Calculated properties

r2SCAN on HSE06 geometries run on BN (boron nitride) (space group F-43m, No. 216), point defect Cr_{B}, charge -2, spin 5/2, about Td symmetry, nucleus: N with 4 B at 1.53 to 1.58 Å, 4.0 Å from the atom with the most spin, mean of 12 alike (remark: in a test radical the isotropic part was over 25% off the all-electron value) finished: isotropic ¹⁴N hyperfine coupling a = 2.30 MHz, axial ¹⁴N hyperfine coupling b (A∥ = a + 2b) = 0.15 MHz
DD-PBE0 on HSE06 geometries run on wurtzite AlN (space group P63mc), Ag on Al's site, charge -1, spin 1/2, about C3v symmetry, nucleus: N with 3 Al at 1.81 to 1.84 Å and 1 Ag at 2.18 Å, 3.49 Å from the atom with the most spin, mean of 3 alike finished: isotropic ¹⁴N hyperfine coupling a = 3.03 MHz, axial ¹⁴N hyperfine coupling b (A∥ = a + 2b) = 3.51 MHz, quadrupole coupling eQVzz/h of ¹⁴N = 1.02 MHz, net spin on the atom (in its Voronoi cell) = 0.065 electrons
DD-PBE0 on HSE06 geometries run on alpha-gallium nitride, Al_{Ga}–Li_{Ga}, charge 0, spin 1, about C1 symmetry, nucleus: N with 3 Ga at 1.89 to 1.91 Å and 1 Li at 1.92 Å, 3.4 Å from the atom with the most spin finished: isotropic ¹⁴N hyperfine coupling a = 2.71 MHz, axial ¹⁴N hyperfine coupling b (A∥ = a + 2b) = 1.75 MHz, quadrupole coupling eQVzz/h of ¹⁴N = -1.64 MHz, net spin on the atom (in its Voronoi cell) = 0.078 electrons
PBEsol on HSE06 geometries run on β-silicon nitride (space group P6₃/m, No. 176), C_{Si}–Ti_{Si}, charge -1, spin 1/2, about Cs symmetry, nucleus: N with 2 Si at 1.67 to 1.68 Å and 1 Ti at 1.93 Å, 1.93 Å from the atom with the most spin, mean of 2 alike finished: isotropic ¹⁴N hyperfine coupling a = -2.69 MHz, axial ¹⁴N hyperfine coupling b (A∥ = a + 2b) = -0.62 MHz, quadrupole coupling eQVzz/h of ¹⁴N = 1.10 MHz, net spin on the atom (in its Voronoi cell) = 0.011 electrons